According to ωB97M-V//r²SCAN+rVV10, N2H4 adsorbed on hydroxylated bixbyite In2O3(111), with 3.4 bridging OH per nm² (coverage 0.56 per nm², intact) (remark: not checked against measurements) has an adsorption energy, negative when adsorption is favourable of -1.38 eV.